Simulation summary

I in place of one Rh atom 5.2 Å below the Rh(110) surface
functional: RPBE on rescaled rev-vdW-DF2 geometries
remark: the same calculation in rev-vdW-DF2 missed its lab check on pure metals
substitution energy (I taken from gaseous HI minus ½ H2, Rh returned to solid Rh): 2.76 eV

one C atom filling a single Al vacancy in the top atomic layer of the Al-terminated (110) facet of Al3Ta, C does not stay on-site when relaxed
functional: BEEF-vdW on rescaled rev-vdW-DF2 geometries
remark: the same calculation in rev-vdW-DF2 missed its lab check on pure metals
substitution energy (C taken from gaseous CH4 minus 2 H2, Al returned to solid Al): 3.55 eV
segregation energy (from the like site 5.3 Å deep, negative if this site is favored): -0.51 eV

Pd_Ru defect 1.3 Å beneath the Al-terminated (100) surface of RuAl
functional: rev-vdW-DF2
remark: this method missed its lab check on pure metals
substitution energy (Pd taken from solid Pd, Ru returned to solid Ru): -0.58 eV
segregation energy (from the like site 4.3 Å deep, negative if this site is favored): 0.41 eV

Ni in place of one Si atom 0.6 Å below the Ni-terminated δ-Ni2Si(100) surface, axes b < a < c
functional: RPBE on rescaled rev-vdW-DF2 geometries
remark: the same calculation in rev-vdW-DF2 missed its lab check on pure metals; the clean slab may be magnetic
substitution energy (Ni taken from ferromagnetic solid Ni, Si returned to solid Si): 1.99 eV

Ti(0001) with one top-layer Ti atom replaced by Mo
functional: RPBE on rescaled rev-vdW-DF2 geometries
remark: the same calculation in rev-vdW-DF2 missed its lab check on pure metals; magnetic, but relaxed without spin
substitution energy (Mo taken from solid Mo, Ti returned to solid Ti): 0.22 eV

O in place of one Cu atom in the top plane of the Cu(110) surface, O relaxes off the site
functional: rev-vdW-DF2
remark: this method missed its lab check on pure metals; metastable, as the impurity lies lower away from the site
substitution energy (O taken from gaseous H2O minus H2, Cu returned to solid Cu): 1.19 eV
segregation energy (from the like site 3.7 Å deep, negative if this site is favored): -1.32 eV

As in place of one Ni atom 0.5 Å below the Ni/Si-terminated NiSi(111) surface, axes b < a < c, As relaxes off the site
functional: BEEF-vdW on rescaled rev-vdW-DF2 geometries
remark: the same calculation in rev-vdW-DF2 missed its lab check on pure metals
substitution energy (As taken from gaseous AsH3 minus 3/2 H2, Ni returned to ferromagnetic solid Ni): 0.02 eV

single Cu-for-Mo substitution 4.6 Å deep in the Mo/Si-terminated (110) slab of tetragonal MoSi2
functional: BEEF-vdW on rescaled rev-vdW-DF2 geometries
remark: the same calculation in rev-vdW-DF2 missed its lab check on pure metals
substitution energy (Cu taken from solid Cu, Mo returned to solid Mo): 3.23 eV

C54-TiSi2(111) slab with one H atom substituted at the Ti site 4.7 Å below its Si-terminated surface, axes a < b < c, H sits at the side of the vacancy, whose formation is included
functional: RPBE on rescaled rev-vdW-DF2 geometries
remark: the same calculation in rev-vdW-DF2 missed its lab check on pure metals; the clean surface is partly reconstructed
substitution energy (H taken from gaseous ½ H2, Ti returned to solid Ti): 3.91 eV

S_Si in RhSi(011) (MnP type, Si termination, depth 4.2 Å), lattice constants ordered b < a < c
functional: BEEF-vdW on rescaled rev-vdW-DF2 geometries
remark: the same calculation in rev-vdW-DF2 missed its lab check on pure metals; run without spin, though it may be magnetic
substitution energy (S taken from gaseous H2S minus H2, Si returned to solid Si): 1.32 eV

Cl_Mo defect 4.1 Å beneath the Si-terminated (110) surface of Mo3Si
functional: r2SCAN+rVV10 on rescaled rev-vdW-DF2 geometries
remark: the same calculation in rev-vdW-DF2 missed its lab check on pure metals
substitution energy (Cl taken from gaseous HCl minus ½ H2, Mo returned to solid Mo): 4.63 eV

Ta in place of one Pd atom 1.9 Å below the Pd(100) surface
functional: RPBE on rescaled rev-vdW-DF2 geometries
remark: the same calculation in rev-vdW-DF2 missed its lab check on pure metals
substitution energy (Ta taken from solid Ta, Pd returned to solid Pd): -3.23 eV
segregation energy (from the like site 3.9 Å deep, negative if this site is favored): -0.22 eV

Sn in place of one Ta atom 4.6 Å below the Ta(110) surface
functional: RPBE on rescaled rev-vdW-DF2 geometries
remark: the same calculation in rev-vdW-DF2 missed its lab check on pure metals
substitution energy (Sn taken from solid α-Sn, Ta returned to solid Ta): -0.07 eV

substitutional W impurity at a lattice site 1.4 Å beneath the (100) surface of Mo
functional: BEEF-vdW on rescaled rev-vdW-DF2 geometries
remark: the same calculation in rev-vdW-DF2 missed its lab check on pure metals
substitution energy (W taken from solid W, Mo returned to solid Mo): 0.04 eV
segregation energy (from the like site 4.6 Å deep, negative if this site is favored): 0.02 eV

Br_Co defect 3.8 Å beneath the Si-terminated (111) surface of CoSi2
functional: RPBE on rescaled rev-vdW-DF2 geometries
remark: the same calculation in rev-vdW-DF2 missed its lab check on pure metals; the thin clean slab is slightly more stable with its upper planes slid
substitution energy (Br taken from gaseous HBr minus ½ H2, Co returned to ferromagnetic solid Co): 4.41 eV

substitutional F on one Si site 0.4 Å below the Si-terminated ZrSi2(021) surface, axes c < a < b, F relaxes off the site
functional: r2SCAN+rVV10 on rescaled rev-vdW-DF2 geometries
remark: the same calculation in rev-vdW-DF2 missed its lab check on pure metals
substitution energy (F taken from gaseous HF minus ½ H2, Si returned to solid Si): -1.18 eV
segregation energy (from the like site 5.3 Å deep, negative if this site is favored): -2.77 eV